Simulation summary

* W3MoS8 in Imm2, No. 44, Re replacing W (Re_W) (site 1 of 2), site fraction 1/6: LDA (remark: doubtful: it includes the strain energy of another functional's geometry) substitution energy E_sub 1.71 eV
* HfSi2 in Fddd, No. 70: rVV10 electronic density of states near the Fermi level (within about 0.2 eV) 0.305 states/eV per atom
* Sn2SiGe3(11-20) slab in P3m1, No. 156, H-terminated 6.3 Å slab: GGA-PBEsol surface energy referenced to the bulk and molecular H2 0.291 J/m²
* CsCl-type AlIr(110) slab, d_slab = 8.4 Å: LDA electronic density of states near the Fermi level (within about 0.2 eV) 0.411 states/eV per atom
* L12 MnNi3(111) slab in Pm-3m, No. 221, d_slab = 8.1 Å: GGA-PBE E_vac − E_F 4.81 eV
* ZnAgScPr in P4mm, No. 99: SevenNet-0 (machine-learned potential) enthalpy of formation -0.30 eV atom⁻¹
* SnGe in P3m1, No. 156: GGA-PBEsol lattice constant a 4.316 angstrom, c 14.22 angstrom
* HfTa2C3 in Immm: GGA-PBEsol electronic density of states near the Fermi level (within about 0.4 eV) 0.281 states/eV per atom
* Cu3AgO2 in R-3m, No. 166: HSEsol theoretical bandgap energy 1.88 eV
* alpha-quartz GeO2: GGA-PBE theoretical density 4.023 g/cm^3, average distance from each atom to its closest neighbor 1.767 angstrom, lattice constant a 5.093 angstrom, c 5.768 angstrom, mean nearest-neighbour (NN) distance of germanium for a coordination number of 4 1.770 angstrom; vs expt.: density 4.28 g/cm³ (hexagonal quartz-like), a = 4.98 Å (quartz)
* Cd2TeSe in P-4m2, No. 115, neutral missing Te atom (v_Te), 32-site supercell: HSE06@PBE theoretical max. energy gap near E_F 1.326 eV, theoretical highest occupied to lowest unoccupied eigenvalue gap 1.326 eV
* B32 ZnLi(111) slab, d_slab = 3.6 Å: r²SCAN E_vac − E_F 2.93 eV
* Hg2AuPt9P2 in Cm, No. 8, large pair separation: PET-OMat-S (machine-learned potential) pair interaction energy (negative = attractive) 0.420 eV
* BAl2P2As(100) slab in Imm2, No. 44, d_slab = 5.5 Å: GGA-PBEsol surface energy per unit area 1.04 J/m²
* delta-TiH2(110) slab in Fm-3m, No. 225, d_slab = 7.7 Å: MACE-MPA-0 (machine-learned potential) surface energy per unit area 1.79 J/m²
* RhPt3 in Pm-3m: PET-OMat-S (machine-learned potential) average volume per atom 15.2 Å3/atom